According to r2SCAN on HSE06 geometries, a substitutional Y impurity at the Al site next to a H interstitial in alpha-Al₂O₃ (charge 0, spin 1/2, about C1 symmetry, nucleus: O with 3 Al at 1.83 to 1.96 Å, 1 H at 2.00 Å and 1 Y at 2.07 Å, 2.0 Å from the atom with the most spin) (remark: this charge is never the stable one; in a test radical the isotropic part was over 25% off the all-electron value) has an isotropic ¹⁷O hyperfine coupling a of -49.9 MHz and an axial ¹⁷O hyperfine coupling b (A∥ = a + 2b) of -8.54 MHz.

According to DD-PBE0 on HSE06 geometries, a substitutional La impurity at the Hf site next to a substitutional Ta impurity at the Hf site in ZrHfO₄ in Pc, monoclinic (polar orthorhombic phase, Hf and Zr in alternate (001) planes, charge +1, spin 1/2, about C1 symmetry, nucleus: O with 1 O at 2.08 Å, 2 Hf at 2.21 to 2.25 Å and 2 Zr at 2.22 to 2.33 Å, 2.08 Å from the atom with the most spin) (remark: a lower, rearranged state exists) has an isotropic ¹⁷O hyperfine coupling a of -65.6 MHz, an axial ¹⁷O hyperfine coupling b (A∥ = a + 2b) of -65.6 MHz, a quadrupole coupling eQVzz/h of ¹⁷O of -6.28 MHz and a net spin on the atom (in its Voronoi cell) of 0.400 electrons.

At the hybrid DFT (HSE06) level, Os on Zr's site in monoclinic ZrO2 in P21/c (charge +1, spin 3/2, about C1 symmetry, nucleus: O with 1 Os at 1.94 Å and 2 Zr at 2.23 to 2.25 Å, 1.94 Å from the atom with the most spin) shows an isotropic ¹⁷O hyperfine coupling a of -3.88 MHz, an axial ¹⁷O hyperfine coupling b (A∥ = a + 2b) of 5.35 MHz, a quadrupole coupling eQVzz/h of ¹⁷O of -4.99 MHz, a field-gradient asymmetry η of 0.16, a net spin on the atom (in its Voronoi cell) of 0.183 electrons and a net s spin on the atom (in its PAW sphere) of 0.002 electrons.

According to DD-PBE0 on HSE06 geometries, a substitutional Ca impurity at the Hf site next to a substitutional Sn impurity at the Hf site in monoclinic HfO₂ (charge -1, spin 1/2, about C1 symmetry, nucleus: O with 3 Hf at 2.05 to 2.13 Å, 4.93 Å from the atom with the most spin) (remark: this charge is never the stable one) has an isotropic ¹⁷O hyperfine coupling a of -3.00 MHz, an axial ¹⁷O hyperfine coupling b (A∥ = a + 2b) of -3.00 MHz and a net spin on the atom (in its Voronoi cell) of 0.016 electrons.